Ba4CaZr5O15 (I-42m) was studied in DFT (r2SCAN), where its nearest-neighbour Zr–O distance equals 2.07 Å, its nearest-neighbour Ca–O distance equals 2.53 Å and its nearest-neighbour Ba–O distance equals 2.75 Å. Y$_2$Pt$_2$S$_7$ (Fd-3m) was studied in DFT (r2SCAN), where its nearest-neighbour Pt–S distance equals 2.39 Å and its nearest-neighbour Y–S distance equals 2.64 Å. Within DFT (r2SCAN), InGa4Al (C2/m) is found to have a nearest-neighbour Ga–Al distance of 2.60 Å, a NN Ga–Ga separation of 2.62 Å and a nearest-neighbour In–Ga distance of 2.73 Å. Within r²SCAN+rVV10, GaSn$_2$Bi (I-42d) is found to have a nearest-neighbour Ga–Sn distance of 2.64 Å and a nearest-neighbour Sn–Bi distance of 2.94 Å. KFePaO5 (C2/c) was studied in r²SCAN+U, where its nearest-neighbour Fe–O distance equals 1.79 Å, its nearest-neighbour Pa–O distance equals 2.12 Å and its nearest-neighbour K–O distance equals 2.58 Å. RbTlB$_2$Br$_8$ (R-3) was studied in r²SCAN+rVV10, where its nearest-neighbour B–Br distance equals 2.00 Å, its nearest-neighbour Tl–Br distance equals 3.42 Å and its nearest-neighbour Rb–Br distance equals 3.50 Å. Within DFT (r2SCAN), YSc3 (Pmm2) is found to have a NN Sc–Sc separation of 3.31 Å and a nearest-neighbour Y–Sc distance of 3.37 Å. Within r²SCAN+rVV10, K$_2$NaInBi$_2$ (Ibam) is found to have a nearest-neighbour In–Bi distance of 3.00 Å, a nearest-neighbour Na–Bi distance of 3.21 Å and a nearest-neighbour K–Bi distance of 3.60 Å. Y$_3$Cu$_2$In$_3$ (P-62m) was studied in DFT (r2SCAN), where its nearest-neighbour Cu–In distance equals 2.90 Å and its nearest-neighbour Y–Cu distance equals 2.95 Å. CaCoO$_3$ (P-1) was studied in r²SCAN+U, where its nearest-neighbour Co–O distance equals 1.83 Å and its nearest-neighbour Ca–O distance equals 2.36 Å. Cs2Ce2PuS6 (C2/m) was studied in r²SCAN+rVV10, where its nearest-neighbour Pu–S distance equals 2.78 Å, its nearest-neighbour Ce–S distance equals 2.79 Å and its nearest-neighbour Cs–S distance equals 3.53 Å. Within DFT (r2SCAN), Sr$_2$RhAg (P2$_1$/m) is found to have a nearest-neighbour Rh–Ag distance of 2.73 Å and a nearest-neighbour Sr–Rh distance of 3.16 Å.